According to hybrid DFT (HSE06), C2H3ON5 (space group P21/m) has a theoretical band gap of 5.22 eV.